Computed values

We ran r²SCAN on HSE06 geometries on C on O's site next to Hf on Al's site in α-Al2O3 (R-3c) (charge 0, spin 1/2, about C1 symmetry, nucleus: C with 3 Al at 1.91 to 2.01 Å and 1 Hf at 2.05 Å, part of the defect and with the most spin) and found that its integrated spin magnetization in the atom's Voronoi volume is 0.738 electrons.

When an O atom (neighbours Ga at 1.82 Å (which has 4 O), Ga at 1.84 Å (5 O), Ga at 2.08 Å (5 O)) in amorphous In-Ga-Zn-O (In:Ga:Zn = 1:2:1) (defect-free, quenched sample 6, 1 eV broadening, energy scale calibrated to ZnO's measured peak) is calculated with r²SCAN with half a core hole (remark: not checked against measurements; a learned potential made the glass), the O K-edge XAS peak cross-section (1st of 2 peaks) is 1.25 Mb and the O K-edge XANES peak height (absolute cross section, 2nd of 2 peaks) is 0.51 Mb.